First-principles data

hexagonal WC (10-10)/hexagonal CaAgP (10-10) by r²SCAN+rVV10 => smallest cross-interface atomic separation 1.87 Å, interfacial dipole 2.04 eV
cubic Cu (100)/rhombohedral ZnTiO<sub>3</sub> (10-14), fit 2 by r²SCAN+rVV10 => smallest cross-interface atomic separation 1.96 Å, interfacial dipole -0.506 eV
orthorhombic Co<sub>2</sub>Si (001)/SiO<sub>2</sub> (100) (I-42d) by r²SCAN+rVV10 => smallest cross-interface atomic separation 1.71 Å
orthorhombic Pd<sub>2</sub>B (010)/orthorhombic PbO (100) by r²SCAN+rVV10 => smallest cross-interface atomic separation 2.83 Å, interfacial dipole 1.00 eV
rhombohedral NiS (11-20)/tetragonal Bi<sub>2</sub>O<sub>2</sub>Se (101) by r²SCAN+rVV10 => smallest cross-interface atomic separation 1.93 Å
orthorhombic ScSi (010)/rhombohedral CuAlO<sub>2</sub> (01-12) by r²SCAN+rVV10 => smallest cross-interface atomic separation 2.06 Å, interfacial dipole -0.842 eV
cubic MgAg (111)/trigonal CaMg<sub>2</sub>Bi<sub>2</sub> (0001) by r²SCAN+rVV10 => smallest cross-interface atomic separation 2.82 Å, interfacial dipole 0.541 eV
monoclinic TaAs<sub>2</sub> (20-1)/tetragonal Ga<sub>2</sub>AsP (100) [zincblende (110)] by r²SCAN+rVV10 => smallest cross-interface atomic separation 2.33 Å, interfacial dipole 0.966 eV
cubic VH<sub>2</sub> (110)/tetragonal AgYTe<sub>2</sub> (100) by r²SCAN+rVV10 => smallest cross-interface atomic separation 2.20 Å, interfacial dipole -1.50 eV
cubic Al (111)/tetragonal KAgO (101) by r²SCAN+rVV10 => smallest cross-interface atomic separation 1.71 Å, interfacial dipole 2.40 eV
P-6m2 MoP(0001) on P63/mmc CuAlO2(10-10) by r²SCAN+rVV10 => smallest cross-interface atomic separation 2.02 Å, interfacial dipole -0.417 eV
cubic Fe<sub>3</sub>O<sub>4</sub> (100)/cubic InP (100), fit 2 by r²SCAN+rVV10 => smallest cross-interface atomic separation 2.19 Å, interfacial dipole -0.365 eV
cubic CoSi<sub>2</sub> (110)/orthorhombic LiB<sub>3</sub>O<sub>5</sub> (100) by r²SCAN+rVV10 => smallest cross-interface atomic separation 1.81 Å, interfacial dipole 2.29 eV
rhombohedral PtCoO<sub>2</sub> (11-20)/rhombohedral NaScO<sub>2</sub> (10-14), fit 4 by r²SCAN+rVV10 => smallest cross-interface atomic separation 1.98 Å, interfacial dipole 1.72 eV
cubic HoHg (100)/tetragonal Ba<sub>2</sub>OTe (001) by r²SCAN+rVV10 => smallest cross-interface atomic separation 3.18 Å, interfacial dipole 1.45 eV
cubic Au (110)/tetragonal RuIn<sub>3</sub> (101) by r²SCAN+rVV10 => smallest cross-interface atomic separation 2.74 Å, interfacial dipole 0.858 eV